Crystal; Space group; Functional; Result
RaLaCo2O5; C2/m; r²SCAN+U; "electron mass parallel to the b-axis 1.0 m₀; effective mass of conduction electrons along a direction inclined 10° to the reciprocal lattice vector a* 2.2 m₀; electron effective mass m_e* at 10° from c 3.6 m₀"
cubic Fe₃Ir; Fm3̄m; DFT (r2SCAN); "Fe–Fe nearest-neighbor distance 2.55 Å; nearest-neighbour Fe–Ir distance 2.55 Å"